DFT results

## Cu$_8$Sn in I4/mmm
PET-OMAD-S (machine-learned potential) results
enthalpy of formation: 0.02 eV per atom

## Zr$_2$TaS$_6$, neutral antisite tantalum on the zirconium sublattice in a sheet, simulation box of 27 atoms
rev-vdW-DF2 results
remark: doubtful: the cells may differ in a second way, such as a distortion that only some of them made, so their differences needn't come from the stated change
E$_{vac}$ − E$_F$: 5.64 eV

## Mg3CdO4 in Pmn21, Hg substituting for Cd, 1 in 4
r2SCAN results
energy of substitution: 1.88 eV

## Ba$_2$Sr$_2$Ge$_2$AsSe$_7$ in P1, two dopants in close proximity
PBEsol results
remark: doubtful: the reference from which the result counts may be unsound
pairwise interaction energy ΔE$_{int}$ (positive = repulsive): -1.176 eV

## YCuO$_3$ in Pnma, barium substituting for yttrium, 1 out of 8
r²SCAN+D3(BJ)-ATM results
total spin moment m$_s$ of the cell: 1 Bohr magnetons
largest single-site spin moment (m$_{max}$): 0.130 Bohr magnetons

## ScPd$_7$Ga$_2$ in I4/mmm, lithium substituting for palladium (4-fold site), 14.3% Li doping
rSCAN results
D(E) averaged from about 0.4 eV below to about 0.4 eV above E$_F$: 0.317 states/eV per atom

## Y$_3$Sc$_3$P$_2$As$_3$Sb in Cm
r2SCAN results
enthalpy of formation: -1.62 eV per atom

## BaRuPtO$_6$ in P312
r²SCAN+rVV10 results
D(E) averaged from about 0.2 eV below to about 0.2 eV above E$_F$: 0.363 states/eV per atom
spin polarisation near the Fermi level: 98.69 %
largest single-site spin moment (m$_{max}$): 1.308 Bohr magnetons

## V$_3$Mo$_3$Sn$_2$ in R32, neutral antisite molybdenum on the tin sublattice, simulation box of 32 atoms
r2SCAN results
D(E) averaged from about 0.4 eV below to about 0.4 eV above E$_F$: 0.590 states/eV per atom

## BiSb$_2$As$_5$Te$_6$ in Pm
HSE06 results
calculated VBM–CBM gap: 0.00 eV

## Ga$_6$PAs$_5$ in C2, (100) facet, slab thickness = 17.9 Å
HSE12 results
calculated VBM–CBM gap: 1.76 eV

## LaAuSn in P6$_3$mc, (11$\bar{2}$0) facet, slab thickness = 9.5 Å
HSE03 results
E$_{vac}$ − E$_F$: 3.45 eV

## 2H-NbSe$_2$, tungsten substituting for niobium, 1 out of 8
PBEsol results
D(E) averaged from about 0.4 eV below to about 0.4 eV above E$_F$: 0.652 states/eV per atom

## SrIrSi in P4/nmm, (100) surface, 10.2 Å film
r2SCAN results
E$_{vac}$ − E$_F$: 3.11 eV

## AgCu$_2$PS$_4$ in Pmn2$_1$
HSE06 results
calculated E$_{LUMO}$ − E$_{HOMO}$: 2.492 eV

## WMoIrAg in Pmma, (100) facet, slab thickness = 8.9 Å
PBEsol results
surface energy σ: 2.35 J/m²

## ZrGe$_3$, thin (001)-oriented layer, thickness ~10 Å, Y replacing the outermost Zr atoms
PBEsol results
mean distance to the closest neighbouring atom: 2.591 Å
geometric thickness (center to center of the outermost atoms): 7.892 Å
minimum distance d$_{min}$ from a substitution site to any atom in the rest of the slab: 2.880 Å

## ordered Mg$_{0.5}$Cd$_{0.25}$Zn$_{0.25}$Se in Cm
PBEsol results
remark: without LO-TO splitting
ω$_{max}$(Γ): 301 1/cm

## Ta2Se3 in P21/m, (110) surface, 8.9 Å film
PBEsol results
calculated VBM–CBM gap: 0.00 eV

## Au$_5$In$_2$Sb$_2$ in P$\bar{3}$m1, (11$\bar{2}$0) facet, slab thickness = 4.1 Å
PBEsol results
surface energy σ: 0.59 J/m²

## PtNi3 in R-3m
HSE06 results
calculated VBM–CBM gap: 0.00 eV

## NbPd9Al2 in P4/mmm, neutral Al vacancy, 48-atom cell
PBEsol results
D(E) averaged from about 0.4 eV below to about 0.4 eV above E$_F$: 0.594 states/eV per atom

## Pt$_2$Si$_3$ in P6$_3$/mmc, iron substituting for silicon (6-fold site), 16.7% Fe doping
vdW-DF-cx results
D(E) averaged from about 0.4 eV below to about 0.4 eV above E$_F$: 0.414 states/eV per atom
spin polarisation near the Fermi level: -4.03 %
total spin moment m$_s$ of the cell: 2.867 Bohr magnetons
largest single-site spin moment (m$_{max}$): 2.898 Bohr magnetons

## La$_2$Au$_3$Zn$_6$ in P31m, neutral vacant lanthanum site, simulation box of 33 atoms
HSE06 results
D(E) averaged from about 0.4 eV below to about 0.4 eV above E$_F$: 0.466 states/eV per atom